Calculated properties

When a nickel-for-gallium substitution (NiGa) in BaGa4O7 (#31) (Wyckoff position 4b at (0.25, 0.19, 0.48)) is calculated with r²SCAN with HSE06 band edges, the transition level above valence band (+3/+1) is 0.14 eV.
When an oxygen vacancy (VO) in La3SbO3 (#12) (on the 4i (0.31, 0, 0.59) site) is calculated with DD-RSH-CAM, the transition level above valence band (+1/0) is 0.68 eV, the transition level below conduction band (+1/0) is 0.73 eV, the transition level above valence band (0/-1) is 0.75 eV, the transition level below conduction band (0/-1) is 0.67 eV, the transition level above valence band (-1/-2) is 1.11 eV and the transition level below conduction band (-1/-2) is 0.31 eV.
When Al on Ge's site next to P on Ge's site in alpha-quartz GeO2 (P3121) is calculated with DFT-r2SCAN, the transition level above valence band (+1/0) is 0.23 eV.
When interstitial N in InGa7N8 (Cm) is calculated with r²SCAN with HSE06 band edges, the transition level above valence band (+3/+2) is 0.21 eV.
When Nb on Ti's site in anatase TiO2 (I41/amd) is calculated with r²SCAN with HSE06 band edges (remark: further charges may be stable), the transition level above valence band (+1/0) is 3.63 eV. When TiO2 (phase not stated) is measured, the defect level below the conduction band is 0.2 eV (for Nb, donor, impurity ionisation energy).
When interstitial H in K2Zn(H2P2O7)2·2H2O (P-1) is calculated with DFT-HSE06, the transition level above valence band (+1/-1) is 4.25 eV and the transition level below conduction band (+1/-1) is 2.88 eV.
We ran DFT-HSE06 on Tm at the Cu position in Cu3 P1 Se4 (I-42m) (Wyckoff position 2a (0, 0, 0)) (remark: further charges may be stable; 4f levels left out) and found that its transition level above valence band (+2/0) is 0.48 eV and its transition level below conduction band (+2/0) is 0.47 eV.
We ran DD-RSH-CAM on a vanadium-for-silicon substitution in 4H-silicon carbide (2a position with (x, y, z) = (0, 0, 0)) (remark: this method failed its lab check on such levels) and found that its transition level above valence band (+1/0) is 0.97 eV, its transition level below conduction band (+1/0) is 2.39 eV, its transition level above valence band (0/-1) is 1.80 eV and its transition level below conduction band (0/-1) is 1.56 eV. Experimentally, SiC (4H, P63mc) has a defect level above the valence band of 1.4 eV (for V, donor), a defect level below the conduction band of 1.6 eV (for V, deep donor, substitutional) and a defect level below the conduction band of 0.8 eV (for V, acceptor, Hall effect).